Computed values

Formula & Case & Functional & Remark & log10(ν / s⁻¹) of the reaction out of the adsorbed state at 250 °C & Decadic logarithm of the rate coefficient in s⁻¹ for reaction out of the adsorbed state at 250 °C \\
\hline
methylated amorphous SiO$_2$ with 2.8 Si-CH$_3$/nm² and 1.4 OH/nm² (model of SiOCH) & reaction C-H* + RuO4 → C-(RuO4·H)* at a full inhibitor layer of butyltrihydroxysilane (bound by Si(nBu)(OH)3 → SiC4H11O3* + H*; 2.8 per nm²), A = 1.45 nm², P = 10 Pa & transition-state theory on r2SCAN+rVV10 & not checked against measurements; an unconfirmed saddle; one patch of a glass that a learned potential made; the slab may have a lower form; with estimated vibrations & 11.4 & -2.4 \\
bare Ru(0001) & reaction Hf(NEtMe)4 → Hf(NEtMe)3* + NEtMe* (Hf(NEtMe)4 = tetrakis(ethylmethylamido)hafnium) at a full inhibitor layer of trimethoxy(propyl)silane (bound by Si(nPr)(OMe)3 → SiC6H15O3* + ½ H2; 1.9 per nm²), 1.57 nm² cell, gas at 10 Pa & transition-state theory on r2SCAN+rVV10 & not checked against measurements; the inhibitors move aside, over an unknown barrier; with estimated vibrations & 9.7 & -12.9 \\